First-principles data

A molybdenum-for-hafnium substitution in CdI2-type hafnium disulfide (growth conditions chosen to minimise the dopant's formation energy, chemical potentials of -2.67 eV (Mo) and -5.1 eV (Hf) referenced to the elements) was studied in r2SCAN+rVV10 with HSE06 band edges (remark: a lower state may be missing; not checked against measurements), where its formation energy in the -2 charge state with the Fermi level at the valence band maximum equals 5.06 eV. An iron-for-gallium substitution in ordered Ga<sub>0.75</sub>Al<sub>0.25</sub>P (space group P-43m, cubic) (ordered alloy, under the most favorable growth conditions for the defect, Δμ_Fe = -0.09 eV and Δμ_Ga = -0.25 eV relative to the elemental phases) was studied in r2SCAN with HSE06 band edges (remark: not checked against measurements), where its formation energy in the +2 charge state with the Fermi level at the valence band maximum equals 2.41 eV, its formation energy in the 0 charge state with the Fermi level at the valence band maximum equals 1.49 eV, its formation energy in the -1 charge state with the Fermi level at the valence band maximum equals 2.54 eV, its formation energy in the -2 charge state with the Fermi level at the valence band maximum equals 4.66 eV and its midgap formation energy equals 1.40 eV. Within r2SCAN+rVV10 with HSE06 band edges, a chlorine-for-phosphorus substitution in indium phosphide (growth conditions chosen to minimise the dopant's formation energy, chemical potentials of -2.02 eV (Cl) and -0.71 eV (P) referenced to the elements) (remark: not checked against measurements) is found to have a formation energy in the -1 charge state with the Fermi level at the valence band maximum of 4.05 eV and a formation energy in the -2 charge state with the Fermi level at the valence band maximum of 5.60 eV. Within r2SCAN with HSE06 band edges, a rhenium-for-dysprosium substitution in bixbyite dysprosium oxide (at the 8a Wyckoff position, CN = 6 (O), d<sub>avg</sub> = 2.28 Å, growth conditions most favourable for incorporation, Δμ(Re) = 0 eV, Δμ(Dy) = -5.42 eV, zero = pure element) (remark: an unsure finite-size correction; the guest's 4f shell is frozen; not checked against measurements) is found to have a formation energy in the +4 charge state with the Fermi level at the valence band maximum of -7.04 eV. Within r2SCAN+rVV10 with HSE06 band edges, Cr on Al's site in GaAlSb2 (space group P-4m2) (an ordered alloy, in the growth that favours it most, with chemical potentials relative to the elements of -0.13 eV for Cr and -0.31 eV for Al) (remark: not checked against measurements) is found to have a formation energy in the 0 charge state with the Fermi level at the valence band maximum of 1.60 eV, a formation energy in the -1 charge state with the Fermi level at the valence band maximum of 2.20 eV, a formation energy in the -2 charge state with the Fermi level at the valence band maximum of 3.28 eV and a midgap formation energy of 1.60 eV. Within hybrid DFT (HSE06), a platinum-for-gallium substitution in gallium phosphide (using elemental reference phases for the atomic chemical potentials) (remark: a hybrid suits this metal reservoir poorly; not checked against measurements) is found to have a formation energy in the -3 charge state with the Fermi level at the valence band maximum of 6.42 eV. Within r2SCAN with HSE06 band edges, Sc on C's site in Si2CN4 (space group Aea2) (with chemical potentials relative to the elements of -4.75 eV for Sc and 0 eV for C) (remark: the host itself is unstable; the chemical potentials are unsure; not converged with the cell's size; not checked against measurements) is found to have a formation energy in the +2 charge state with the Fermi level at the valence band maximum of 2.05 eV, a formation energy in the +1 charge state with the Fermi level at the valence band maximum of 3.65 eV, a formation energy in the 0 charge state with the Fermi level at the valence band maximum of 5.31 eV, a formation energy in the -1 charge state with the Fermi level at the valence band maximum of 8.22 eV, a formation energy in the -2 charge state with the Fermi level at the valence band maximum of 12.69 eV and a midgap formation energy of 5.31 eV. Within r2SCAN+rVV10 with HSE06 band edges, a lead-for-molybdenum substitution in alpha-molybdenum ditelluride (growth conditions chosen to minimise the dopant's formation energy, chemical potentials of -0.97 eV (Pb) and -0.92 eV (Mo) referenced to the elements) (remark: the defect may not keep this charge in a larger cell; not checked against measurements) is found to have a formation energy in the -3 charge state with the Fermi level at the valence band maximum of 7.11 eV and a formation energy in the -4 charge state with the Fermi level at the valence band maximum of 8.65 eV. A phosphorus-for-oxygen substitution in rhombohedral barium titanate (growth conditions chosen to minimise the dopant's formation energy, chemical potentials of -0.36 eV (P) and -4.17 eV (O) referenced to the elements) was studied in r2SCAN with HSE06 band edges (remark: not checked against measurements), where its formation energy in the +4 charge state with the Fermi level at the valence band maximum equals -6.20 eV, its formation energy in the +3 charge state with the Fermi level at the valence band maximum equals -4.43 eV, its formation energy in the +2 charge state with the Fermi level at the valence band maximum equals -1.34 eV, its formation energy in the +1 charge state with the Fermi level at the valence band maximum equals 1.08 eV, its formation energy in the 0 charge state with the Fermi level at the valence band maximum equals 3.75 eV and its formation energy in the -1 charge state with the Fermi level at the valence band maximum equals 6.34 eV. Y on Bi's site in rhombohedral Bi2Se3 (space group R-3m) (in the growth that favours it most, with chemical potentials relative to the elements of -4.39 eV for Y and 0 eV for Bi) was studied in r2SCAN+rVV10 with HSE06 band edges (remark: not checked against measurements), where its formation energy in the +2 charge state with the Fermi level at the valence band maximum equals 0.99 eV, its formation energy in the 0 charge state with the Fermi level at the valence band maximum equals 0.17 eV and its midgap formation energy equals 0.17 eV. A tungsten-for-aluminum substitution in alpha-alumina (space group R-3c, rhombohedral) (growth conditions chosen to minimise the dopant's formation energy, chemical potentials of 0 eV (W) and -3.49 eV (Al) referenced to the elements) was studied in r2SCAN with HSE06 band edges (remark: not checked against measurements), where its formation energy in the +2 charge state with the Fermi level at the valence band maximum equals -4.20 eV, its formation energy in the +1 charge state with the Fermi level at the valence band maximum equals -0.99 eV, its formation energy in the 0 charge state with the Fermi level at the valence band maximum equals 3.36 eV, its formation energy in the -1 charge state with the Fermi level at the valence band maximum equals 10.55 eV, its formation energy in the -2 charge state with the Fermi level at the valence band maximum equals 18.33 eV and its midgap formation energy equals 3.07 eV. Within hybrid DFT (HSE06), silicon in an interstitial position in ordered Ga<sub>0.875</sub>Al<sub>0.125</sub>As (space group F-43m, cubic) (chemically ordered alloy, elemental reservoirs (Δμ<sub>i</sub> = 0 for all species)) (remark: a lower state may be missing; the guest may have taken a host atom's site; not checked against measurements) is found to have a formation energy in the +4 charge state with the Fermi level at the valence band maximum of 2.40 eV. Within r2SCAN+rVV10 with HSE06 band edges, nitrogen in an interstitial position in stibnite antimony trisulfide (at the chemical-potential limit giving the lowest formation energy, Δμ(N) = -1.03 eV (elemental reference)) (remark: a lower state may be missing; an unsure finite-size correction; not checked against measurements) is found to have a formation energy in the +5 charge state with the Fermi level at the valence band maximum of 0.64 eV. Within r2SCAN with HSE06 band edges, palladium in an interstitial position in hawleyite (cadmium sulfide) (at the chemical-potential limit giving the lowest formation energy, Δμ(Pd) = -0.14 eV (elemental reference)) (remark: a lower state may be missing; the defect may not keep this charge in a larger cell; an unsure finite-size correction; not checked against measurements) is found to have a formation energy in the +3 charge state with the Fermi level at the valence band maximum of 0.96 eV. Within r2SCAN with HSE06 band edges, a cadmium-for-hafnium substitution in tetragonal hafnium oxide (growth conditions chosen to minimise the dopant's formation energy, chemical potentials of -1.47 eV (Cd) and -9.07 eV (Hf) referenced to the elements) (remark: not checked against measurements) is found to have a formation energy in the 0 charge state with the Fermi level at the valence band maximum of 2.97 eV, a formation energy in the -1 charge state with the Fermi level at the valence band maximum of 4.89 eV and a formation energy in the -2 charge state with the Fermi level at the valence band maximum of 5.82 eV. Within r2SCAN with HSE06 band edges + a polaron self-interaction correction, an erbium-for-scandium substitution in ordered Sc<sub>0.125</sub>Al<sub>0.875</sub>N (space group Cm, monoclinic) (ordered alloy, chemical potentials vs. elemental references: 0 eV (Er), 0 eV (Sc)) (remark: the guest's 4f shell is frozen; not checked against measurements) is found to have a formation energy in the +1 charge state with the Fermi level at the valence band maximum of 0.54 eV.